LAK on r2SCAN geometries predicts that an In atom (with a share of the trapped electrons; neighbours O at 2.14, 2.15, 2.18 and 2.32 Å; nearest metal Ga at 2.68 Å; 4.67 Å from the defect) at an O vacancy holding one H (charge -1; as H on metal; the missing O was bonded to 3 Ga; nearest metals Ga at 2.0 Å, Ga at 2.0 Å, Ga at 2.6 Å, In at 3.2 Å and Ga at 3.3 Å) in amorphous In-Ga-O with In:Ga = 1:2 (remark: such values missed their lab check, which had only other elements; a learned potential made the glass; metals trap two of the electrons, and in HSE06 such forms are almost never as stable as charge +1) has a ¹¹⁵In nuclear quadrupole coupling constant (C_Q) of 396 MHz and a quadrupole asymmetry parameter η of 0.51. DFT-r2SCAN predicts that an In atom (bonded to 6 O at 2.07 to 2.45 Å) in amorphous In-Ga-Zn oxide (In:Ga:Zn = 2:1:2) (defect-free, quenched sample 7) (remark: such values missed their lab check, which had only other elements; a learned potential made the glass) has a ¹¹⁵In nuclear quadrupole coupling constant (C_Q) of -333 MHz and a quadrupole asymmetry parameter η of 0.36.